[PBEsol] Ga2PAs in P3m1: lowest optical phonon frequency at Γ (imaginary shown as negative) = 64.76 cm-1